DFT results

## MoCoRhAl3 (Pmma, no. 51), 2 + 2 superlattice
r2SCAN results
mean distance from Co to its 8 nearest neighbours: 2.476 Å

## V2CoIrNi2Si6 (Pc, no. 7), 2 + 2 superlattice
HSE06 results
mean distance from Co to its 8 nearest neighbours: 2.318 Å
mean distance from Ir to its 8 nearest neighbours: 2.427 Å